[scalar-relativistic MP2] an isolated pair of neutral Mo and Cs atoms, lowest electronic state found, relative to the separate atoms (remark: not checked against measurements): interatomic potential energy U(r) at r = 0.35 Å = 8740.5 eV, interatomic potential energy U(r) at r = 0.4 Å = 6024.4 eV, interatomic potential energy U(r) at r = 0.45 Å = 4346.1 eV, interatomic potential energy U(r) at r = 0.5 Å = 3233.5 eV, interatomic potential energy U(r) at r = 0.6 Å = 1854.0 eV, interatomic potential energy U(r) at r = 0.7 Å = 1076.6 eV